{"formula": "the reaction HI* + O* → OH* + I* on Al-terminated D023-ZrAl3(110)", "xc": "rev-vdW-DF2", "remark": "this method missed its lab check; no saddle was found on the path", "energy of the proposed path's top above the separately adsorbed reactants [eV]": 0.11}